Calculated properties

amorphous SiO2 with one OH group to six Si (modelled as Si36O75H6), reaction Si-OH + NH3 → Si-NH2 + H2O of one molecule with one Si-OH bond, at one 1.61 Å bond picked as typical, with the attacked Si bonded to 4 O, and the leaving O to 1 H and 1 Si at an angle of 123° to the bond, at the transition state by r²SCAN+rVV10 (remark: the glass is a bond-switching model) → imaginary normal-mode frequency with the remainder of the glass matrix immobilized 1064 1/cm, Si···O separation of the attacked centre and the leaving atom 1.95 Å, d(Si–N) between the attacked atom and the N from the molecule 1.80 Å, distance d(N–H) between the molecule's N and the H being transferred 1.29 Å, O(leaving)–H(transferred) distance 1.22 Å